Simulation summary

According to r²SCAN, a (111)-oriented surface of PrRu2B2 (praseodymium ruthenium boride) (space group Fddd, no. 70) has a work function of 3.00 eV.

According to DFT-LDA, a (112)-oriented tetragonal HfPt$_5$Sn surface (space group P4/mmm, tetragonal) has a work function of 5.40 eV.

At the r²SCAN level, a (110)-oriented orthorhombic Y$_6$Mg$_5$Si$_4$ surface (space group Immm, orthorhombic) shows a work function of 3.61 eV.

At the r²SCAN level, a (110)-oriented orthorhombic Sc$_3$IrO surface (space group Cmcm, orthorhombic) shows a work function of 3.33 eV.

At the r²SCAN+rVV10 level, a (102)-oriented tetragonal Cu$_3$SbTe$_4$ surface (space group I$\bar{4}$2m, tetragonal) shows a work function of 5.08 eV.

At the r²SCAN level, the (210) surface of HfMo (space group Pm-3m) shows a work function of 3.84 eV.

According to r²SCAN, a (101)-oriented monoclinic NaLi$_5$Ni$_6$Sn$_6$ surface (space group P2$_1$/m, monoclinic) (treated as non-magnetic) has a work function of 3.31 eV.

At the r²SCAN level, a (100)-oriented tetragonal VFeRuAl surface (space group P4/nmm, tetragonal) (treated as non-magnetic) shows a work function of 4.75 eV.

At the r²SCAN level, a (211)-oriented tetragonal Mo$_2$ZnSi$_2$ surface (space group P4/mbm, tetragonal) shows a work function of 4.69 eV.

At the r²SCAN level, a (0001)-oriented hexagonal Ti$_5$Si$_3$N surface (space group P6$_3$/mcm, hexagonal) shows a work function of 3.33 eV.

According to r²SCAN, a (10$\bar{1}$)-oriented monoclinic FeCo$_6$Ge$_3$ surface (space group P2$_1$/m, monoclinic) has a work function of 4.61 eV.

At the r²SCAN level, the (11-21) surface of Ti2TaB6 (space group P6/mmm) shows a work function of 4.53 eV.

At the r²SCAN level, the (213) surface of Co3B (space group I4/mcm) shows a work function of 4.81 eV.

At the r²SCAN level, the (110) surface of PdSn2 (space group Cmce) shows a work function of 4.46 eV.

According to r²SCAN, the (104) surface of Mg3Pd4Si (space group P4/mmm) has a work function of 4.27 eV.

According to r²SCAN, the (10-12) surface of LuSc2N (space group P63/mmc) has a work function of 3.23 eV.

At the r²SCAN+rVV10 level, a (10$\bar{1}$1)-oriented hexagonal Zr$_5$Bi$_3$ surface (space group P6$_3$/mcm, hexagonal) shows a work function of 3.71 eV.

According to r²SCAN, a (120)-oriented orthorhombic IrPt$_3$Si$_2$ surface (space group Pmn2$_1$, orthorhombic) has a work function of 5.15 eV.

At the r²SCAN level, a (101)-oriented orthorhombic CaSn surface (space group Cmcm, orthorhombic) shows a work function of 3.77 eV.

According to r²SCAN, a (01$\bar{1}$2)-oriented trigonal AlTi$_6$O$_3$ surface (space group P$\bar{3}$m1, trigonal) has a work function of 3.48 eV.

At the r²SCAN level, a (100)-oriented monoclinic Ni$_2$Pd$_3$ surface (space group C2/c, monoclinic) shows a work function of 4.82 eV.

According to RPBE, a (11$\bar{2}$0)-oriented rhombohedral Pt$_3$Te$_8$ surface (space group R$\bar{3}$, rhombohedral) has a work function of 4.50 eV.

At the r²SCAN level, a (0001)-oriented trigonal HfHg$_2$B surface (space group P$\bar{3}$m1, trigonal) shows a work function of 4.59 eV.

According to r²SCAN, a (111)-oriented orthorhombic LaOs$_2$B$_2$ surface (space group Fddd, orthorhombic) has a work function of 2.97 eV.

According to r²SCAN, the (10-14) surface of Sc2CO (space group R-3m) has a work function of 3.32 eV.

According to r²SCAN, a (150)-oriented orthorhombic ScZr$_2$C$_2$N surface (space group Immm, orthorhombic) has a work function of 3.42 eV.

At the r²SCAN level, the (201) surface of MgPd2As (space group Pnma) shows a work function of 4.58 eV.

At the r²SCAN+rVV10 level, a (10$\bar{1}$0)-oriented hexagonal Cs$_2$PtSn$_3$ surface (space group P$\bar{6}$2m, hexagonal) shows a work function of 2.58 eV.

At the r²SCAN level, the (221) surface of GdNi4Al (space group Cmmm) shows a work function of 3.84 eV.

According to r²SCAN, a (010)-oriented monoclinic PdPt$_5$ surface (space group C2/m, monoclinic) has a work function of 5.28 eV.

In experiments on TaC (Fm-3m), the work function is 3.8 eV. According to r²SCAN, a (100)-oriented B1 tantalum monocarbide surface has a work function of 3.60 eV.

According to r²SCAN, a (100)-oriented tetragonal Ru$_4$Ta$_3$O$_{14}$ surface (space group P4$_2$/mnm, tetragonal) has a work function of 6.06 eV.